Simulation summary

With r2SCAN, we obtain for Fe3MgC (R-3m, #166) an average DOS within approximately ±0.4 eV of the Fermi level of 0.812 states/eV per atom, a near-E_F spin polarization of -59.22 % and a largest local spin magnetic moment μ_spin of 2.424 μB.
With PBEsol, we obtain for Zr substituting for Nb in NbFeNi2 (I4/mmm) (1 in 9) an average DOS within approximately ±0.4 eV of the Fermi level of 0.800 states/eV per atom, a near-E_F spin polarization of -48.12 %, a total magnetic moment per cell of 16.27 μB and a largest local spin magnetic moment μ_spin of 1.798 μB.